First-principles data

crystal & symmetry & case & theory & remark & result & experiment \\
\hline
B₅N₄P & #44 & neutral B vacancy (next to 2 N and 2 P), supercell size: 70 atoms, reference: pure elements & PBEsol & doubtful: the cell isn't fully relaxed & ΔEf -0.86 eV & - \\
GeHfO₃ (112̄0) & #160 & 5.8-Å-thick slab & PBEsol & - & specific surface energy 0.71 J m⁻² & - \\
Al₅Rh₂ & #194 & substitutional Ga on the Al site (next to 6 Al and 6 Rh), 1-in-20 replacement & PBEsol & - & density of states within about 0.4 eV of the Fermi energy 0.179 states/eV per atom & - \\
Bi₃Sr₈SbO₂ & #38 & - & PBEsol & - & directional harmonic mean hole mass ⟨1/mh*⟩⁻¹ 0.205 m₀ & - \\
CuAsSe₂ & #62 & substitutional Mn on the Cu site, 12.5% Mn doping & r2SCAN+D3(BJ) & - & a-axis lattice constant 6.154 Å; length of lattice vector b 3.912 Å; cell parameter along the c axis 14.73 Å; average nearest-neighbor distance at the 4-coordinate dopant site 2.493 Å; relative variation of the volume per atom 2.410 % & - \\
Pd₂V₂C & #166 & - & PBEsol & without LO-TO splitting & highest optical phonon frequency at Γ 751 1/cm & - \\
manganese(II) nitride & - & (101) slab, around 11 Å in thickness & HSE06 & not the ground state; doubtful & work function 3.47 eV & - \\
SrPdF6 & R-3m & (11-20) surface, 7.3 Å film & PBEsol & - & specific surface energy 0.16 J m⁻² & - \\
NaICl₂ & #194 & substitutional Se on the I site, 1-in-8 replacement & LDA & doubtful: it includes the strain energy of another functional's geometry & substitution energy E_sub 1.64 eV & - \\
Al₄Fe₃ & #12 & - & PET-OMat-S (machine-learned potential) & - & atomic volume 13.5 Å³/atom & - \\
TaCo7 & Fm-3m & - & PBEsol+DMFT & - & maximum dynamically screened moment of a d shell in the paramagnetic state 0.820 μB; max. d-shell μ_inst 1.675 μB & - \\
TaNbMo2P4 & P3m1 & - & HSE06 & - & density of states within about 0.4 eV of the Fermi energy 0.306 states/eV per atom & - \\
RuAsTe (001) & #14 & 14.7-Å-thick slab & r²SCAN & - & work function 4.62 eV & - \\
Ba₃GeO₅ & #215 & substitutional Cs on the Ba site, 1-in-12 replacement & r²SCAN & - & substitution energy E_sub 3.73 eV & - \\
GaMnGe & #129 & substitutional Sn on the Ga site, 1-in-8 replacement & r2SCAN+rVV10 & doubtful: it includes the strain energy of another functional's geometry & substitution energy E_sub 0.64 eV & - \\
In3Al2AsSb4 & C2 & (100) surface, 9.9 Å film & HSE06 & - & electron affinity 3.79 eV & - \\
MnFeRh4Al2 & P4/mmm & Zn substituting for Rh, 1 in 16 & PBEsol & - & density of states within about 0.4 eV of the Fermi energy 0.572 states/eV per atom; spin polarisation near the Fermi level -35.92 %; net spin magnetisation per cell 34.2 μB; maximum spin magnetic moment on a single atom 3.634 μB & - \\
damiaoite (In₂Pt) & - & substitutional Mo on the Pt site, 1-in-8 replacement & r2SCAN+SOC & doubtful & substitution energy E_sub 3.63 eV & - \\
GaIn₅Mg₄ & #123 & - & HSE12s & - & density of states within about 0.2 eV of the Fermi energy 0.339 states/eV per atom & - \\
Fe2Al3Si & Fd-3m & Ge substituting for Al, 1 in 12 & OFR2 & - & substitution energy E_sub 0.92 eV & - \\
SnMgKRbTe₄ & #23 & - & LDA & - & heat of formation -0.75 eV atom⁻¹ & - \\
CaYPd4Ga2 & P-6m2 & neutral Y-on-Ga antisite, 32-atom cell & HSE06 & - & density of states within about 0.4 eV of the Fermi energy 0.391 states/eV per atom & - \\
RhNbZr₂ & #123 & substitutional Ni on the Rh site, 1-in-8 replacement & HSE06 & - & substitution energy E_sub 1.33 eV & - \\
epsilon-FeSi-type nickel monosilicide (001) & - & 11.2-Å-thick slab & PBEsol & - & work function 4.77 eV & NiSi (Pnma): work function 4.82 eV \\